Simulation summary

compound & system & method & remark & E$_{VBM}$ relative to the top-surface vacuum level, at k = Γ + 0.25(K − Γ) [eV] & VBM weight on layer 1 from the bottom [%] & VBM weight on layer 2 from the bottom [%] & K-valley conduction band edge E$_{c}$ relative to the vacuum level on the upper side [eV] & layer-projected weight of the conduction band minimum (CBM) on layer 1 from the bottom [%] & layer-projected weight of the conduction band minimum (CBM) on layer 2 from the bottom [%] \\
\hline
parallel-stacked bilayer GaS in the AbbA BccB configuration & -4% in-plane biaxial strain, sites labeled bottom to top, uppercase for anions and lowercase for cations & rev-vdW-DF2 with spin-orbit coupling & not checked against measurements & -6.408 & 49 & 51 & -4.020 & 98 & 2 \\